crystal	space group	functional	result
(20-21) Fe9Th2Si surface	P3m1, trigonal	DFT-r2SCAN	surface energy σ 1.92 J m-2
HfRuTaO7	P2/c	r2SCAN+rVV10	density 8.21 g/cm^3; ΔE vs. competing phases 40 meV/atom; atomisation energy per atom 6.76 eV atom⁻¹